| Crystal | System | Method | Remark | ¹⁷O Fermi contact term [MHz] | Smallest-magnitude principal component of the oxygen-17 hyperfine interaction [MHz] | Principal ¹⁷O HFCC (middle in magnitude) [MHz] | Oxygen-17 principal hyperfine parameter A of largest magnitude [MHz] |
|---|---|---|---|---|---|---|---|
| amorphous InGaZnO4 (cooled at 3 K/ps) | O atom (neighbours Ga at 1.82 Å (which has 3 O), Ga at 1.85 Å (4 O), In at 2.35 Å (5 O); 2.39 Å from the defect) at an O vacancy holding one H (charge 0; as H on metal; the missing O was bonded to 2 In, 1 Ga and 1 Zn; nearest metals Zn at 1.9 Å, Ga at 1.9 Å, In at 2.0 Å, In at 2.4 Å and Zn at 3.2 Å) | DFT-r2SCAN | not checked against measurements; a learned potential made the glass; it may ionize in a larger cell; this form is never the stable one in HSE06 | -24.2 | -13.9 | -14.1 | -44.5 |
| non-crystalline Ga-Zn oxide of metal composition Ga:Zn = 2:1 | O atom (neighbours Ga at 1.88 Å (which has 4 O), Ga at 1.93 Å (3 O), Zn at 2.10 Å (5 O), Zn at 2.19 Å (4 O); 2.89 Å from the defect) at an O vacancy holding one H (charge 0; as H on metal; the missing O was bonded to 2 Ga and 1 Zn; nearest metals Ga at 1.7 Å, Ga at 2.1 Å, Zn at 2.2 Å, Ga at 3.1 Å and Ga at 3.3 Å) | HSE06 on r²SCAN geometries | not checked against measurements; a learned potential made the glass; it may ionize in a larger cell; this form is never the stable one in HSE06 | -86.0 | -74.0 | -75.0 | -108 |
| non-crystalline In-Zn oxide of metal composition In:Zn = 1:2 | O atom (neighbours Zn at 1.95 Å (which has 4 O), Zn at 1.96 Å (4 O), Zn at 2.06 Å (5 O), In at 2.08 Å (3 O); 4.86 Å from the defect) at an O vacancy holding one H (charge 0; as H on metal; the missing O was bonded to 3 Zn; nearest metals Zn at 1.6 Å, Zn at 1.7 Å, Zn at 2.8 Å, Zn at 3.1 Å and In at 3.2 Å) | HSE06 on r²SCAN geometries | not checked against measurements; a learned potential made the glass; this form is never the stable one in HSE06 | -37.8 | -23.8 | -24.0 | -65.5 |